First-principles data

Q: What does PBEsol give for ScYAuAg (space group F$\bar{4}$3m, #216)?
A: The formation energy is -0.6 eV per atom.